diamond-cubic germanium, Y substitutional, charge state -1, Y relaxed off-center by GGA-PBEsol (remark: from a small supercell, whose images affect the defect strongly; rough, as it relaxed to another structure than r2SCAN's; that move may be an artifact of one k-point; rough, as its distortion may be an artifact of one k-point) => shortest Y–Ge distance among the neighbors of Y and of its initial site 2.78 Å, Y–Ge distance for the 2nd nearest Ge atom among the neighbors of Y and of its initial site 2.81 Å, distance r(Y–Ge) to the 3rd nearest of the Ge atoms adjacent to Y or to its site before relaxation 2.95 Å, Y–Ge distance (4th nearest Ge among the neighbors of Y and of its original site) 2.97 Å, Y–Ge distance (5th nearest Ge among the neighbors of Y and of its original site) 3.05 Å, Y–Ge distance (6th nearest Ge among the neighbors of Y and of its original site) 3.24 Å